First-principles data

TiTaAlC (space group P-3m1) | r2SCAN | elongation ratio of the Wulff shape 1.14 | flatness of the minimum-surface-energy crystal shape 1 | percentage of total facet area from the dominant form in the equilibrium morphology 42 % | ⟨γ⟩_Wulff 2.36 J/m^2 | nanoparticle formation energy (size 5 nm) -0.435 eV per atom | equilibrium morphology sphericity 0.92
PrNiGe (space group Pnma) | r2SCAN | elongation ratio of the Wulff shape 1.38 | flatness of the minimum-surface-energy crystal shape 1.06 | percentage of total facet area from the dominant form in the equilibrium morphology 50 % | ⟨γ⟩_Wulff 0.99 J/m^2 | nanoparticle formation energy (size 5 nm) -0.531 eV per atom | equilibrium morphology sphericity 0.90
LaGeBi (space group Cmcm) | r2SCAN+rVV10 | elongation ratio of the Wulff shape 1.04 | flatness of the minimum-surface-energy crystal shape 1.13 | percentage of total facet area from the dominant form in the equilibrium morphology 20 % | ⟨γ⟩_Wulff 0.873 J/m^2 | nanoparticle formation energy (size 5 nm) -0.650 eV per atom | equilibrium morphology sphericity 0.96
Zr3Al2 (space group P42/mnm) | r2SCAN | elongation ratio of the Wulff shape 1 | flatness of the minimum-surface-energy crystal shape 1.04 | percentage of total facet area from the dominant form in the equilibrium morphology 24 % | ⟨γ⟩_Wulff 1.84 J/m^2 | nanoparticle formation energy (size 5 nm) -0.155 eV per atom | equilibrium morphology sphericity 0.98
AlB2-type MgB2 | r2SCAN | elongation ratio of the Wulff shape 1 | flatness of the minimum-surface-energy crystal shape 1.13 | percentage of total facet area from the dominant form in the equilibrium morphology 46 % | ⟨γ⟩_Wulff 1.97 J/m^2 | nanoparticle formation energy (size 5 nm) -0.035 eV per atom | equilibrium morphology sphericity 0.96
CaLa2S2F4 (space group I4/mmm) | r2SCAN | elongation ratio of the Wulff shape 1 | flatness of the minimum-surface-energy crystal shape 1.374 | percentage of total facet area from the dominant form in the equilibrium morphology 44 % | ⟨γ⟩_Wulff 0.70 J/m^2 | nanoparticle formation energy (size 5 nm) -3.618 eV per atom | equilibrium morphology sphericity 0.92
Mg2Ag3 (space group I4/mmm) | r2SCAN+rVV10 | elongation ratio of the Wulff shape 1.06 | flatness of the minimum-surface-energy crystal shape 1 | percentage of total facet area from the dominant form in the equilibrium morphology 36 % | ⟨γ⟩_Wulff 1.172 J/m^2 | nanoparticle formation energy (size 5 nm) 0.008 eV per atom | equilibrium morphology sphericity 0.95
Ti4CN (space group P21/c) | r2SCAN | elongation ratio of the Wulff shape 1.07 | flatness of the minimum-surface-energy crystal shape 1 | ⟨γ⟩_Wulff 2.628 J/m^2 | nanoparticle formation energy (size 5 nm) -0.847 eV per atom | equilibrium morphology sphericity 0.95
MnPt8 (space group I4/mmm) | r2SCAN | elongation ratio of the Wulff shape 1.05 | flatness of the minimum-surface-energy crystal shape 1 | percentage of total facet area from the dominant form in the equilibrium morphology 63.8 % | ⟨γ⟩_Wulff 1.81 J/m^2 | nanoparticle formation energy (size 5 nm) -0.022 eV per atom | equilibrium morphology sphericity 0.92
ZnGeTeO6 (space group P312) | r2SCAN (remark: with most of the surface rearranged) | elongation ratio of the Wulff shape 1 | flatness of the minimum-surface-energy crystal shape 2.16 | percentage of total facet area from the dominant form in the equilibrium morphology 37 % | ⟨γ⟩_Wulff 0.99 J/m^2 | nanoparticle formation energy (size 5 nm) -1.341 eV per atom | equilibrium morphology sphericity 0.868
LiHf4Se8 (space group R-3m) | r2SCAN+rVV10 | elongation ratio of the Wulff shape 1 | flatness of the minimum-surface-energy crystal shape 2.86 | percentage of total facet area from the dominant form in the equilibrium morphology 47 % | ⟨γ⟩_Wulff 0.44 J/m^2 | nanoparticle formation energy (size 5 nm) -1.433 eV per atom | equilibrium morphology sphericity 0.77
Mg3Ir5B2 (space group P4/mbm) | r2SCAN | elongation ratio of the Wulff shape 1.18 | flatness of the minimum-surface-energy crystal shape 1 | percentage of total facet area from the dominant form in the equilibrium morphology 36.2 % | ⟨γ⟩_Wulff 1.97 J/m^2 | nanoparticle formation energy (size 5 nm) -0.280 eV per atom | equilibrium morphology sphericity 0.95